{"formula": "InGaZnO4 (amorphous, quench rate = 3 K/ps)", "case": "O atom (bonded to 2 Ga and 1 Zn at 1.80 to 2.00 Å), non-defective cell, melt-quench realization 1", "xc": "r2SCAN with semicore states", "remark": "such values missed their lab check; a learned potential made the glass", "¹⁷O QCC (C_Q) [MHz]": 4.77}